{"formula": "WMoO6", "sg": "Pmm2", "case": "+2.4% biaxial strain in the (001) plane", "xc": "GGA-PBE", "average of the two in-plane principal stresses (tension taken as positive) [GPa]": 9.850}
{"formula": "Au4Zn", "sg": "R-3m", "case": "+2.4% biaxial strain in the (0001) plane, other dimensions held", "xc": "GGA-PBE", "average of the two in-plane principal stresses (tension taken as positive) [GPa]": 5.627}
{"formula": "HfO2", "sg": "Pbca", "case": "+0.8% biaxial strain in the (001) plane", "xc": "GGA-PBE", "average of the two in-plane principal stresses (tension taken as positive) [GPa]": 3.462}
{"formula": "Ba3B2N4", "sg": "P212121", "case": "+1.6% biaxial strain in the (001) plane", "xc": "GGA-PBEsol", "average of the two in-plane principal stresses (tension taken as positive) [GPa]": 1.401}
{"formula": "Cr1 O6 W1", "sg": "No. 123", "case": "(001) plane strained biaxially by -1%", "xc": "r²SCAN", "average of the two in-plane principal stresses (tension taken as positive) [GPa]": -6.570}
{"formula": "Ge2Ga2Te5", "sg": "P-3m1", "case": "+1% biaxial strain in the (0001) plane", "xc": "r2SCAN+rVV10", "average of the two in-plane principal stresses (tension taken as positive) [GPa]": 0.961}
{"formula": "Ge2 O6 Sn1", "sg": "No. 5", "case": "(010) plane strained biaxially by -1%", "xc": "rigid-ion Morse (force field)", "average of the two in-plane principal stresses (tension taken as positive) [GPa]": -0.361}
{"formula": "ordered W0.5Mo0.5Te2", "sg": "No. 187", "case": "(0001) plane strained biaxially by +1.6%, remaining dimensions unchanged", "xc": "rev-vdW-DF2", "average of the two in-plane principal stresses (tension taken as positive) [GPa]": 2.353}
{"formula": "PtCuSn2", "sg": "Pnnm", "case": "-1.5% biaxial strain in the (001) plane", "xc": "GGA-PBE", "remark": "doubtful", "average of the two in-plane principal stresses (tension taken as positive) [GPa]": -2.456}
{"formula": "Mo2 S3 Te5 W2", "sg": "No. 6", "case": "(001) plane strained biaxially by -3.6%", "xc": "rev-vdW-DF2", "average of the two in-plane principal stresses (tension taken as positive) [GPa]": -8.037}
{"formula": "ordered Mg0.75Zn0.25O", "sg": "No. 166", "case": "(10-10) plane strained biaxially by -0.75%", "xc": "GGA-PBEsol", "remark": "doubtful", "average of the two in-plane principal stresses (tension taken as positive) [GPa]": -2.611}
{"formula": "As1 In2 N1", "sg": "No. 31", "case": "(001) plane strained biaxially by +3.6%", "xc": "PW91", "average of the two in-plane principal stresses (tension taken as positive) [GPa]": 4.341}